Task: estimate the LAK ΔSCF on r2SCAN geometries result for a Zn atom (neighbours O at 1.95, 2.02, 2.04 and 2.24 Å; H at 1.82 Å; nearest metal In at 2.93 Å; 1.82 Å from the defect) at an O vacancy holding two H (charge 0; as two H on metals; the missing O was bonded to 2 In, 1 Ga and 1 Zn; nearest metals In at 2.1 Å, Zn at 2.2 Å, Ga at 2.3 Å, In at 2.6 Å and Zn at 3.0 Å) in amorphous InGaZnO4 (remark: not checked against measurements; a learned potential made the glass).
Answer: core-level Zn 2p binding-energy shift (relative to its element's mean in the defect-free film) -0.43 eV